Calculated properties

O$_2$ adsorbed on low-cristobalite SiO$_2$(101) with a surface F density of 4.9 nm⁻², coverage 0.61 × 10¹⁴ cm⁻², molecular state by r²SCAN+rVV10 (remark: not checked against measurements) → binding energy to the surface (negative if bound) -0.15 eV